Simulation summary

Task: estimate the LAK ΔSCF on r2SCAN geometries result for a metal with a share of the trapped electrons at interstitial H (charge -1; with two electrons trapped on metals) in a-In-Zn-O (cation ratio In:Zn = 1:2) (remark: not checked against measurements; a learned potential made the glass; without the cell's charged background, about 0.2 eV higher per unit of positive charge; most sites may ionize in a larger cell; some sites include a lasting rearrangement of the glass; most sites are probably less stable than at charge +1).
Answer: core-level In 3d binding-energy shift (relative to its element's mean in the defect-free film, mean over 9 sites where that is In) -0.21 eV, core-level In 3d binding-energy shift (relative to its element's mean in the defect-free film, lowest of 9 sites where that is In) -0.59 eV and core-level In 3d binding-energy shift (relative to its element's mean in the defect-free film, highest of 9 sites where that is In) 0.30 eV

Task: estimate the rev-vdW-DF2 result for Ti(CH3CH(CH2)CH3)Cl3 on the Al termination of Al3Ti(110).
Answer: longest C-C bond length within the adsorbate 1.56 Å and longest Ti-Cl bond length within the adsorbate 2.48 Å

Task: estimate the ωB97M-V//r2SCAN+rVV10 result for the reaction O-H* + RuCp2 → O-Ru(C5H5)* + CpH (RuCp2 = bis(cyclopentadienyl)ruthenium) at a full inhibitor layer of butylphosphonic acid (bound by BuPO3H2 + OH* → PC4H10O3* + H2O; 3.4 per nm²) on amorphous SiO2 with 4.1 OH per nm² (1.45 nm² cell) (remark: not checked against measurements; a structure isn't fully relaxed; from a constrained structure, not a true saddle; one patch of a glass that a learned potential made; the slab has a lower form).
Answer: transition-state energy (relative to the separated reactants) 6.10 eV, activation barrier (from the adsorbed state) 7.01 eV and shift of the transition-state energy by the inhibitor (inhibited less uninhibited surface, each at its best site) 5.29 eV

Task: estimate the scalar-relativistic MP2 result for the neon–barium neutral-atom pair in isolation (lowest electronic state found, classical scattering by the repulsive part of the potential, by centre-of-mass energy) (remark: not checked against measurements; the basis may hold a barely bound electron too tightly).
Answer: momentum-transfer cross section (at 3000 eV) 0.499 Å²

Task: estimate the HSE06 on r2SCAN geometries result for an O atom (bonded to 2 Ga and 1 Zn; 2.78 Å from the defect) at an O vacancy holding one H (charge +1; as H on metal; the missing O was bonded to 2 Ga and 2 Zn; nearest metals Zn at 1.6 Å, Zn at 2.2 Å, Ga at 2.3 Å, Ga at 2.6 Å and Ga at 3.5 Å) in amorphous InGaZnO4 quenched at 3 K/ps (remark: such values missed their lab check; a learned potential made the glass).
Answer: quadrupole coupling C_Q of ¹⁷O 4.89 MHz

Q: What does r2SCAN+rVV10 give for the etch step *Al + *NH2 + HI(g) → *Al-I + NH3(g) (HI turning NH2 into NH3) on AlN(0001) with 75% of the top-layer Al atoms terminated by NH2 and 25% by NH3 (1.00 nm² cell) (remark: the polar slab has an unscreened field; the saddle covers only a later part of the step; the saddle may be that of another motion)?
A: The Al-I distance at the transition state (a bond that the reaction forms) is 4.15 Å, the N-H distance at the transition state (a bond that the reaction forms) is 1.03 Å, the I-H distance at the transition state (a bond that the reaction breaks) is 2.53 Å and the N-Al distance at the transition state (a bond that the reaction breaks) is 1.93 Å.

Task: estimate the DFT (r2SCAN) result for an O atom (bonded to 2 In and 1 Ga; 3.23 Å from the defect) at interstitial H (charge -1; as a hydroxyl; nearest metals Ga at 2.4 Å, Zn at 2.6 Å, In at 2.8 Å, In at 2.9 Å and Ga at 3.2 Å) in In-Ga-Zn oxide (amorphous, 1:4:1 metal atomic ratio) (remark: such values missed their lab check; a learned potential made the glass; metals trap two of the electrons, and in HSE06 such forms are almost never as stable as charge +1).
Answer: quadrupole coupling C_Q of ¹⁷O 5.09 MHz and field-gradient asymmetry η 0.45

Task: estimate the r2SCAN+rVV10 result for a free-standing (100) film of 6 cation layers cut from antipolar orthorhombic (Pbca) HfO2 (indexed on a 10.0 × 5.2 × 5.0 Å cell, with 1 NH3 taken up on each face per 26 Å² cell) (remark: the same calculation in HSE06 missed its lab check; sensitive to the arrangement of H; the k-mesh can miss a band edge).
Answer: ionisation energy (from the bulk band edge, mean of both faces) 5.83 eV

Task: estimate the B2GP-PLYP-D3(BJ)//ωB97X-D3(BJ) result for the gas-phase ion-pair formation e⁻ + AlMe(SMe) → Al(SMe)⁺ + CH3⁻ + e⁻ (remark: not checked against measurements).
Answer: thermochemical threshold energy at 0 K 9.89 eV

Task: estimate the r2SCAN+rVV10 result for the band of the antisymmetric stretch of H bonded to two Si (one mode per cell) at the reacting site after the step SiH2Cl* → SiH* + HCl(g) (at two bonded surface atoms (Ge-SiH2Cl and Ge-H)) on Si(110) surface with all other sites capped by H (1.3 nm² cell) (remark: not checked against measurements; this method's intensities are noisy on Si and Ge, and weak ones by twofold or more; the product may have lower forms).
Answer: infrared intensity (per cell, field normal to the surface) 64 km/mol

Q: What does ωB97M-V//ωB97X-D3(BJ) give for the gas-phase dissociation Ti(allyl)Cl3⁻ → TiCl3⁻ + allyl (remark: not checked against measurements)?
A: The dissociation energy at 0 K is 2.10 eV.

Task: estimate the r2SCAN-D4//ωB97X-D3(BJ) result for the gas-phase reaction Si(CH3)3(OCH3) + SiH(OSiH3)3 → Si(CH3)3(Si(OSiH3)3) + CH3OH (second reactant: a molecular model of a hydride; surface modeled: silica) (remark: not checked against measurements).
Answer: reaction enthalpy at 298 K 118.3 kJ/mol

Q: What does RPBE ΔSCF on r2SCAN+rVV10 geometries give for a C atom (in C9H17N2Zr; bonded to H, 2 C and Zr; one of 5 alike) of reacted ZrCp(NMe2)3 (split into C9H17N2Zr (on Ir) and C2H6N (on Ir)) on adsorbate-free Ir (111) facet (coverage 0.98 per nm²) (remark: not checked against measurements; other products may be lower; a charge-transfer final state, so the main line may lie higher)?
A: The core-level C 1s binding-energy shift (relative to C bonded to H, 2 C and Zr in gaseous ZrCp(NMe2)3, after adding the adsorbate-free surface's work function) is 0.25 eV.

Task: estimate the rev-vdW-DF2 result for the cyclo-CCCH2CH2CCCH2CH adsorption structure on Rh(211).
Answer: shortest bond from adsorbate C to surface Rh 2.02 Å and longest C-C bond length within the adsorbate 1.58 Å

Q: What does r2SCAN+rVV10 give for the reaction GaCl(g) → GaCl* (adsorption of a growth species) on H-passivated GaP(001) 2×2 surface (one H on each dimer, 1.18 nm² cell)?
A: The shortest bond from the adsorbed Ga to the surface's P is 2.70 Å, the Hirshfeld charge of the adsorbed Ga atom is 0.17 e and the Hirshfeld charge of the adsorbed Cl atom is -0.25 e.

Task: estimate the ωB97M-V//ωB97X-D3(BJ) result for the gas-phase dissociation WF3Cl3⁺ → WF3Cl2 + Cl⁺ (remark: not checked against measurements).
Answer: dissociation energy at 0 K 4.66 eV

Task: estimate the BEEF-vdW on rescaled rev-vdW-DF2 geometries result for In substituting for one Sc atom at a depth of 4.9 Å in Al/Sc-terminated Al3Sc(111) (remark: the same calculation in rev-vdW-DF2 missed its lab check on pure metals).
Answer: substitution energy (In taken from gaseous InH3 minus 3/2 H2, Sc returned to solid Sc) 1.52 eV

Q: What does optB88-vdW//rev-vdW-DF2 give for CH3C(CH)O(ads) → CH3C(C)O(ads) + H(ads) on the Mo(321) surface (remark: not checked against measurements)?
A: The reaction energy (each species adsorbed separately) is -0.67 eV.

Q: What does r2SCAN+rVV10 give for Ni_3 on ML 1T-HfS2 (unreacted with the surface) (remark: this method missed its lab check)?
A: The energy of the heaped or upright form less the flat-lying form is 2.18 eV.

Task: estimate the LAK + defect scattering theory result for H substituting for W in an off-center position in W (space group Im-3m, cubic) (remark: spin-orbit coupling would change it).
Answer: residual resistivity in the dilute limit 17.4 μΩ cm per at.%

Q: What does DD-PBE0 on r2SCAN+rVV10 geometries give for anatase TiO2:Ta,N (1 Ta replacing Ti, 1 N replacing O, 16-formula-unit cell) (lowest arrangement found, stress-free, space group Pm) (remark: not checked against measurements)?
A: The computed band gap is 2.99 eV.

Task: estimate the hybrid DFT (HSE06) result for a Cr atom occupying a Zn lattice site in zinc-blende TeZn (remark: this method missed its lab check).
Answer: lowest stable charge -1 e

Q: What does PW6B95-D3(BJ)//ωB97X-D3(BJ) give for the gas-phase oxidative addition Rh(hfac)(CO)2 + H2 → RhH2(hfac)(CO)2 (hfac: hexafluoroacetylacetonate) (remark: the same calculation in ωB97M-V missed its lab check on activation energies)?
A: The activation enthalpy at 298 K (from separated reactants, singlet path) is 96.3 kJ/mol.

Q: What does optB88-vdW//r2SCAN+rVV10 give for the reaction Ru(C6H6)(chd) → C12H13Ru* + H* (by C-H scission, and then H2O leaves to the gas, taking the surface's OH with it; Ru(C6H6)(chd) = (benzene)(1,3-cyclohexadiene)ruthenium) on Cu2O(100) surface bearing 5.6 bridging OH groups per nm², representing the native oxide of copper (1.43 nm² cell) (remark: r2SCAN+rVV10 missed its lab check on barriers; a lower path may exist)?
A: The activation barrier (from the adsorbed state) is 1.58 eV and the transition-state energy (relative to the separated reactants) is 0.61 eV.